First-principles data

Compound, Symmetry, Method, Result
SnAu2Cs2S4, "Fddd, No. 70", r2SCAN+rVV10, principal component of the electric field gradient at the cesium site -3.15 ×10²¹ V/m²; EFG asymmetry parameter η at the Cs site 0.41; abs(C_Q) for Cs 0.261 MHz; position of the highest-frequency peak in the cesium NQR spectrum 0.055 MHz; principal component of the electric field gradient at the tin site 6.11 ×10²¹ V/m²; EFG asymmetry parameter η at the Sn site 0.37
Mn8Ge, Fmmm, r²SCAN, principal component of the electric field gradient at the germanium site -1.97 ×10²¹ V/m²; EFG asymmetry parameter η at the Ge site 0.90; abs(C_Q) for Ge 9.32 MHz; position of the highest-frequency peak in the germanium NQR spectrum 1.45 MHz